Computed values

DFT-LDA predicts that HfN₄Sc₄Zr (space group C2/m, #12) has a density of states within about 0.4 eV of the Fermi energy of 0.488 states/eV per atom.